Computed values

Crystal, Space group, Case, Theory, Result
InGaSe2, "P-3m1, trigonal", "(0001) biaxial strain, ε∥ = +2.4%, ε⊥ = 0", HSEsol, theoretical VBM–CBM gap 0.71 eV
As4SSe5, -, sheet, r2SCAN, EA 4.44 eV
La2RuAlO6, P4/mmm, at 8 GPa, LDA, density of states N(E) averaged over approximately EF ± 0.2 eV 0.271 states/eV per atom
MnFePtNi, Pmm2, +3% biaxial strain in the (010) plane, PET-OMat-S (machine-learned potential), strain energy 9.905 meV atom⁻¹; average in-plane stress (σxx + σyy)/2 (tensile > 0) 4.020 GPa